DFT results

| Compound | Space group | Functional | Formation enthalpy [eV atom⁻¹] |
|---|---|---|---|
| Sr5Cd | P4/mmm, tetragonal | HSE06 | -0.09 |